{"formula": "gas-phase reaction MoO3 → MoO2 + O", "xc": "RPBE//PBE0-D3(BJ)", "remark": "not checked against measurements", "enthalpy change for the reaction at 298 K [kJ mol⁻¹]": 598.1}
{"formula": "the gas-phase reaction Hf(tBu)(NMe2)3 → HfH(NMe2)3 + Me2C=CH2", "xc": "PBE0-D3(BJ)", "remark": "not checked against measurements", "ΔH(298 K) of reaction [kJ mol⁻¹]": 96.2, "molar reaction entropy Δ_rS_m at 298 K and 1 bar [J/(mol K)]": 180}
{"formula": "gas-phase reaction TiEt(NMe2)3 → TiH(NMe2)3 + C2H4", "xc": "CCSD(T)//PBE0-D3(BJ)", "remark": "not checked against measurements", "ΔH(298 K) of reaction [kJ mol⁻¹]": 116.4}
{"formula": "gas-phase reaction cyclo[C(CH2CH3)CH2CH2CH2CH2CH] → cyclo[C(CH2CH3)CH2CH2CH2CHCH] + H", "xc": "r2SCAN-D4//PBE0-D3(BJ)", "remark": "not checked against measurements", "enthalpy change for the reaction at 298 K [kJ mol⁻¹]": 319.6}
{"formula": "the gas-phase reaction OsCp2 + HF → OsCpF + CpH", "xc": "ωB97M(2)//PBE0-D3(BJ)", "remark": "not checked against measurements", "ΔH(298 K) of reaction [kJ mol⁻¹]": 274.9}
{"formula": "gas-phase reaction Al(CH3)2Cp → Al(CH2)Cp + CH4", "xc": "PBE0-D3(BJ)", "remark": "not checked against measurements", "enthalpy change for the reaction at 298 K [kJ mol⁻¹]": 232.5, "ΔrS at 298 K, 1 bar [J/(mol K)]": 135}
{"formula": "gas-phase reaction HfCp2Me2 + NH3 → HfCpMe2(NH2) + CpH", "xc": "r2SCAN-D4//PBE0-D3(BJ)", "remark": "not checked against measurements", "ΔH(298 K) of reaction [kJ mol⁻¹]": 82.4}
{"formula": "gas-phase reaction Zn(C2H5)(dmap) → Zn(C2H5)(CH3) + CH3N(CH3)CH2CHO", "case": "dmap: 1-dimethylamino-2-propoxide", "xc": "ωB97M-V//PBE0-D3(BJ)", "remark": "not checked against measurements", "enthalpy change for the reaction at 298 K [kJ mol⁻¹]": 153.0}
{"formula": "gas-phase reaction SiH3N(C(CH3)(NCH3))(CH3) → CH3NC(CH3)NCH2 + SiH4", "xc": "ωB97M(2)//PBE0-D3(BJ)", "remark": "not checked against measurements", "enthalpy change for the reaction at 298 K [kJ mol⁻¹]": 171.9}
{"formula": "gas-phase reaction WF6 + Si(OH)(NH2)3 → W(OSi(NH2)3)F5 + HF", "case": "second reactant: a molecular model of a silanol on nitride; surface modeled: silicon nitride", "xc": "PBE0-D3(BJ)//ωB97X-D3(BJ)", "remark": "not checked against measurements", "molar reaction enthalpy ΔrH at T = 298 K [kJ mol⁻¹]": -34.0}
{"formula": "formation of SiHCl2 and SiCl4 from SiHCl3 and SiCl3 via gas-phase abstraction", "xc": "PW6B95-D3(BJ)//ωB97X-D3(BJ)", "molar reaction enthalpy ΔrH at T = 298 K [kJ mol⁻¹]": 6.5}
{"formula": "gas-phase reaction TiF4 → TiF3 + F", "xc": "r2SCAN+rVV10//PBE0-D3(BJ)", "enthalpy change for the reaction at 298 K [kJ mol⁻¹]": 586.4}
{"formula": "metathesis reaction SiF4 + SiH3N(CH3)2 → SiF3N(CH3)2 + SiH3F in the gas phase", "xc": "PW6B95-D3(BJ)//ωB97X-D3(BJ)", "remark": "not checked against measurements", "molar reaction enthalpy ΔrH at T = 298 K [kJ mol⁻¹]": -15.3}
{"formula": "gas-phase reaction AlH2F → AlH2 + F", "xc": "ωB97M(2)//PBE0-D3(BJ)", "remark": "not checked against measurements", "enthalpy change for the reaction at 298 K [kJ mol⁻¹]": 658.9}
{"formula": "RuCl2(CO)2 + H2 → RuH2Cl2(CO)2 (gas phase, oxidative addition)", "xc": "PW6B95-D3(BJ)//ωB97X-D3(BJ)", "remark": "the same calculation in ωB97M-V missed its lab check on transition metals' reaction enthalpies; a species has a lower, rearranged form", "molar reaction enthalpy ΔrH at T = 298 K [kJ mol⁻¹]": 9.9}
{"formula": "the gas-phase reaction PH2(NEt2) → PH2(NHEt) + C2H4", "xc": "PBE0-D3(BJ)", "remark": "not checked against measurements", "ΔH(298 K) of reaction [kJ mol⁻¹]": 85.7, "molar reaction entropy Δ_rS_m at 298 K and 1 bar [J/(mol K)]": 165}